First-principles data

## Ru [P6$_{3}$/mmc], cleavage through a sheet of Ni on Ru sites in the (0001) plane, Ni areal density 3.95 nm⁻², i.e. 1 per 4 in-plane primitive cells, uncharged cell, interlayer spacing 2.13 Å at the cut
r²SCAN results
unrelaxed E$_{sep}$ (opening δ = 0.25 Å): 0.460 J/m2
unrelaxed E$_{sep}$ (opening δ = 0.45 Å): 1.154 J/m2
unrelaxed E$_{sep}$ (opening δ = 0.52 Å): 1.415 J/m2
unrelaxed E$_{sep}$ (opening δ = 0.65 Å): 1.896 J/m2
unrelaxed E$_{sep}$ (opening δ = 0.9 Å): 2.758 J/m2
unrelaxed E$_{sep}$ (opening δ = 1.4 Å): 4.049 J/m2

## Co [P63/mmc], cleavage through a sheet of interstitial O in the (0001) plane, 4.78 O per nm² or 1 per 4 primitive cells of the plane, neutral cell, cut between atomic planes 1.98 Å apart
GGA-PBEsol results
unrelaxed cleavage energy at full separation: 3.282 J/m2